| Crystal | Space group | Functional | Superconducting coherence length in the clean limit [nm] | λ⟨ω²⟩ [meV²] | Superconducting gap variation over the Fermi surface [%] | London penetration depth λ$_{L}$ in the clean limit [nm] | Logarithmic average phonon frequency ω$_{log}$ [meV] |
|---|---|---|---|---|---|---|---|
| γ-titanium aluminide | P4/mmm | PBEsol | 700 | 263 | 189 | 48 | 21.4 |